Calculated properties

We ran HSE06 on r2SCAN geometries on an O atom (bonded to 3 Zn; to 1 In and 3 Zn without the defect; 3.13 Å from the defect) at interstitial H (charge -1; as H on metal; nearest metals Zn at 1.6 Å, Zn at 1.7 Å, Zn at 3.2 Å, Zn at 3.2 Å and Zn at 3.2 Å) in non-crystalline In-Zn oxide of metal composition In:Zn = 1:2 (remark: such values missed their lab check; a learned potential made the glass; usually not the lowest form at this charge) and found that its ¹⁷O quadrupolar coupling constant C_Q is 4.00 MHz. We ran r2SCAN on an O atom (bonded to 2 Ga and 1 Zn; 3.66 Å from the defect) at an O vacancy holding two H (charge 0; as two H on metals; the missing O was bonded to 3 Ga; nearest metals Ga at 2.1 Å, Ga at 2.3 Å, Ga at 2.9 Å, Zn at 3.0 Å and Ga at 3.2 Å) in amorphous indium gallium zinc oxide with an atomic ratio of In:Ga:Zn = 1:4:1 (remark: such values missed their lab check; a learned potential made the glass; includes a lasting rearrangement of the glass) and found that its ¹⁷O quadrupolar coupling constant C_Q is 5.80 MHz and its EFG asymmetry parameter η is 0.58. When an O atom (bonded to 2 In and 2 Zn; 3.39 Å from the defect) at an O vacancy holding one H (charge -1; as H on metal; the missing O was bonded to 2 In, 1 Ga and 1 Zn; nearest metals In at 2.0 Å, In at 2.2 Å, Zn at 2.5 Å, Ga at 3.0 Å and Zn at 3.1 Å) in amorphous indium gallium zinc oxide with an atomic ratio of In:Ga:Zn = 2:1:3 is calculated with HSE06 on r2SCAN geometries (remark: such values missed their lab check; a learned potential made the glass; metals trap two of the electrons, and in HSE06 such forms are almost never as stable as charge +1), the ¹⁷O quadrupolar coupling constant C_Q is -2.45 MHz. When an O atom (bonded to 3 In; 3.26 Å from the defect) at interstitial H (charge -1; as H on metal; nearest metals In at 1.8 Å, In at 1.9 Å, Zn at 2.7 Å, Zn at 3.4 Å and In at 3.4 Å) in amorphous indium gallium zinc oxide with an atomic ratio of In:Ga:Zn = 5:1:3 is calculated with LAK on r2SCAN geometries (remark: such values missed their lab check; a learned potential made the glass; usually not the lowest form at this charge; includes a lasting rearrangement of the glass), the ¹⁷O quadrupolar coupling constant C_Q is 4.67 MHz.